DFT results

We ran transition-state theory on ωB97M-V//r2SCAN+rVV10 on the reaction [C4H10O3P]* + Ru(dmbd)(CO)3 → [C4H10O3P]Ru(dmbd)(CO)2* + CO (Ru(dmbd)(CO)3 = tricarbonyl(2,3-dimethylbutadiene)ruthenium) at a full inhibitor layer of butylphosphonic acid (bound by BuPO3H2 + OH* → PC4H10O3* + H2O; 3.4 per nm²), less one molecule per cell, on a-SiO₂ (4.1 OH/nm²) (at a gas pressure of 10 Pa, in a 1.45 nm² simulation cell) (remark: not checked against measurements; a higher saddle may lie on the way; an unconfirmed saddle; one patch of a glass that a learned potential made; the reference layer relaxed to a lower form; the slab has a lower form; with estimated vibrations) and found that its Arrhenius activation energy for reaction from the adsorbed state (250 °C) is 1.66 eV, its log10 of the first-order rate constant for reaction of the adsorbed species, in s⁻¹, at 250 °C is -2.3, its log10 of the reverse rate constant in s⁻¹ at 250 °C is 8.8 and its log10 of the reactive uptake coefficient at 250 °C is -12.9. When the reaction O-H* + Ru(tmm)(CO)3 → O-Ru(CO)3(tmm·H)* (Ru(tmm)(CO)3 = tricarbonyl(trimethylenemethane)ruthenium) at a full inhibitor layer of (dimethylamino)trimethylsilane (bound by SiMe3(NMe2) + H* → SiC3H9* + C2H7N; 3.0 per nm²), less one molecule per cell, on hydroxylated monoclinic ZrO2(-111), with 4.5 bridging OH per nm² (1.33 nm² cell, gas at 10 Pa) is calculated with transition-state theory on optB88-vdW//r2SCAN+rVV10 (remark: not checked against measurements; with estimated vibrations), the Arrhenius activation energy for reaction from the adsorbed state (250 °C) is 1.36 eV, the log10 of the first-order rate constant for reaction of the adsorbed species, in s⁻¹, at 250 °C is 0.0, the log10 of the reverse rate constant in s⁻¹ at 250 °C is 7.8 and the log10(r_fwd / s⁻¹) per site at 250 °C, reverse reaction neglected is -4.0. We ran transition-state theory on r2SCAN+rVV10 on the reaction Ru(tmm)(CO)3 → Ru(tmm)(CO)2* + CO (Ru(tmm)(CO)3 = tricarbonyl(trimethylenemethane)ruthenium) on amorphous HfO2 with 6.7 OH per nm² (1.19 nm² cell, gas at 10 Pa) (remark: this method missed its lab check on sticking probabilities; one patch of a glass that a learned potential made; with estimated vibrations) and found that its Arrhenius activation energy for reaction from the adsorbed state (250 °C) is 1.55 eV, its log10 of the forward prefactor in s⁻¹ at 250 °C, with the adsorbed state as the initial state is 12.7, its log10 of the first-order rate constant for reaction of the adsorbed species, in s⁻¹, at 250 °C is -2.3, its log10 of the reverse rate constant in s⁻¹ at 250 °C is 8.6 and its log10 of the reactive uptake coefficient at 250 °C is -12.1. When the reaction O-H* + HfCl4 → O-HfCl3* + HCl at a full inhibitor layer of (dimethylamino)trimethylsilane (bound by SiMe3(NMe2) + H* → SiC3H9* + C2H7N; 2.7 per nm²) on amorphous WO₃ with 4.1 OH/nm² (model of the native oxide on W) (at a gas pressure of 10 Pa, in a 1.46 nm² simulation cell) is calculated with transition-state theory on rev-vdW-DF2//r2SCAN+rVV10 (remark: not checked against measurements; from a constrained structure, not a true saddle; one patch of a glass that a learned potential made; the true top may be higher; with estimated vibrations), the Arrhenius activation energy for reaction from the adsorbed state (250 °C) is 1.79 eV, the log10 of the first-order rate constant for reaction of the adsorbed species, in s⁻¹, at 250 °C is -5.5 and the log10 of the reactive uptake coefficient at 250 °C is -19.7. We ran transition-state theory on optB88-vdW//r2SCAN+rVV10 on the reaction O-H* + Hf(NMe2)4 → O-Hf(NMe2)3* + HNMe2 (Hf(NMe2)4 = tetrakis(dimethylamido)hafnium) at a full inhibitor layer of aniline (bound by aniline + OH* → C6H6N* + H2O; 2.7 per nm²) on model native oxide of Mo: a-MoO₃, 4.1 OH nm⁻² (at a gas pressure of 10 Pa, in a 1.46 nm² simulation cell) (remark: not checked against measurements; a structure isn't fully relaxed; from a constrained structure, not a true saddle; its electronic state is in doubt; one patch of a glass that a learned potential made; with estimated vibrations) and found that its Arrhenius activation energy for reaction from the adsorbed state (250 °C) is 1.23 eV, its log10 of the first-order rate constant for reaction of the adsorbed species, in s⁻¹, at 250 °C is 1.2, its log10 of the reverse rate constant in s⁻¹ at 250 °C is -7.9 and its log10 of the reactive uptake coefficient at 250 °C is -1.0. When the reaction [C4H10O3Si]H* + RuO4 → [C4H10O3Si]ORuO2(OH)* at a full inhibitor layer of butyltrihydroxysilane (bound by Si(nBu)(OH)3 + NH2* → SiC4H11O3* + NH3; 3.4 per nm²), less one molecule per cell, on amorphous Si₃N₄ film surface with NH₂ and NH site densities of 4.3 and 4.3 nm⁻², respectively (at a gas pressure of 10 Pa, in a 1.16 nm² simulation cell) is calculated with transition-state theory on rev-vdW-DF2//r2SCAN+rVV10 (remark: not checked against measurements; its edge-sharing tetrahedra may be unusually reactive; one patch of a glass that a learned potential made; the reference layer relaxed to a lower form; the slab has a lower form; with estimated vibrations), the Arrhenius activation energy for reaction from the adsorbed state (250 °C) is 1.13 eV, the log10 of the first-order rate constant for reaction of the adsorbed species, in s⁻¹, at 250 °C is 1.7, the log10 of the reverse rate constant in s⁻¹ at 250 °C is 0.5 and the log10 of the reactive uptake coefficient at 250 °C is -8.2. When the reaction Mo(CO)6 → Mo(CO)5* + CO at a full inhibitor layer of (dimethylamino)trimethylsilane (bound by SiMe3(NMe2) + H* → SiC3H9* + C2H7N; 2.7 per nm²), less one molecule per cell, on a-Al₂O₃ (7.2 OH/nm²) (at a gas pressure of 10 Pa, in a 1.11 nm² simulation cell) is calculated with transition-state theory on optB88-vdW//r2SCAN+rVV10 (remark: not checked against measurements; one patch of a glass that a learned potential made; the slab has a lower form; with estimated vibrations), the Arrhenius activation energy for reaction from the adsorbed state (250 °C) is 1.23 eV, the log10 of the first-order rate constant for reaction of the adsorbed species, in s⁻¹, at 250 °C is -0.4, the log10 of the reverse rate constant in s⁻¹ at 250 °C is 4.2 and the log10 of the reactive uptake coefficient at 250 °C is -9.7. We ran transition-state theory on optB88-vdW//r2SCAN+rVV10 on the reaction HfCl4 → HfCl3* + Cl* on bare (0001) face of cobalt (at a gas pressure of 10 Pa, in a 0.84 nm² simulation cell) (remark: r2SCAN+rVV10 missed its lab check on sticking probabilities) and found that its Arrhenius activation energy for reaction from the adsorbed state (250 °C) is 0.10 eV, its log10 of the first-order rate constant for reaction of the adsorbed species, in s⁻¹, at 250 °C is 11.3, its log10 of the reverse rate constant in s⁻¹ at 250 °C is 10.9 and its log10(r_fwd / s⁻¹) per site at 250 °C, reverse reaction neglected is 4.1. When the reaction HfCp(OMe)3 → C8H13HfO3* + H* (by C-H scission; HfCp(OMe)3 = (cyclopentadienyl)trimethoxohafnium) at a full inhibitor layer of (dimethylamino)trimethylsilane (bound by SiMe3(NMe2) → SiC5H14N* + ½ H2; 1.9 per nm²) on bare (0001) face of ruthenium (at a gas pressure of 10 Pa, in a 1.57 nm² simulation cell) is calculated with transition-state theory on optB88-vdW//r2SCAN+rVV10 (remark: not checked against measurements; the inhibitors move aside, over an unknown barrier; with estimated vibrations), the Arrhenius activation energy for reaction from the adsorbed state (250 °C) is 1.07 eV, the log10 of the first-order rate constant for reaction of the adsorbed species, in s⁻¹, at 250 °C is -1.9, the log10 of the reverse rate constant in s⁻¹ at 250 °C is 5.9 and the log10 of the reactive uptake coefficient at 250 °C is -14.4. We ran transition-state theory on rev-vdW-DF2//r2SCAN+rVV10 on the reaction thiophene → C4H4S* (with its ring open) on bare (111) face of copper (at a gas pressure of 10 Pa, in a 0.88 nm² simulation cell) (remark: this method missed its lab check on sticking probabilities) and found that its Arrhenius activation energy for reaction from the adsorbed state (250 °C) is 0.73 eV, its log10 of the first-order rate constant for reaction of the adsorbed species, in s⁻¹, at 250 °C is 4.6, its log10 of the reverse rate constant in s⁻¹ at 250 °C is 8.1 and its log10(r_fwd / s⁻¹) per site at 250 °C, reverse reaction neglected is -2.1. We ran transition-state theory on HSE06-D3(BJ)//r2SCAN+rVV10 on the reaction O-H* + MoCl5 → O-MoCl4* + HCl at a full inhibitor layer of trimethoxy(propyl)silane (bound by Si(nPr)(OMe)3 + H* → SiC5H13O2* + CH4O; 2.0 per nm²), less one molecule per cell, on a-TiO₂ (4.1 OH/nm²) (at a gas pressure of 10 Pa, in a 1.46 nm² simulation cell) (remark: not checked against measurements; one patch of a glass that a learned potential made; with estimated vibrations) and found that its Arrhenius activation energy for reaction from the adsorbed state (400 °C) is 1.09 eV, its log10 of the first-order rate constant for reaction of the adsorbed species, in s⁻¹, at 400 °C is 5.1, its log10 of the reverse rate constant in s⁻¹ at 400 °C is 6.9 and its log10 of the reactive uptake coefficient at 400 °C is -0.9. We ran transition-state theory on r2SCAN+rVV10 on the reaction H2 → H* + H* on CoSi₂(111) terminating in a Si-Co-Si sandwich layer, without adsorbates (at a gas pressure of 10 Pa, in a 1.10 nm² simulation cell) (remark: this method missed its lab check on barriers) and found that its Arrhenius activation energy for reaction from the adsorbed state (250 °C) is 0.33 eV, its log10 of the forward prefactor in s⁻¹ at 250 °C, with the adsorbed state as the initial state is 11.0, its log10 of the first-order rate constant for reaction of the adsorbed species, in s⁻¹, at 250 °C is 7.8, its log10 of the reverse rate constant in s⁻¹ at 250 °C is 5.0 and its log10 of the reactive uptake coefficient at 250 °C is -3.6.